compound, space group, method, effective hole mass mh* along the direction of smallest mass [m₀], hole effective mass in the heaviest direction [m₀], vertical energy spacing from the valence band edge to the next band below [eV], minimum energy separation to the next conduction band for states near the CBM [eV], minimum splitting between the top two valence bands near the VBM [eV]
RbLuO2, "R-3m, rhombohedral", "a calculation of effective masses (r²SCAN on HSE06's structure, without spin-orbit coupling)", 1.35, 10.26, 0.00, 2.61, 0.00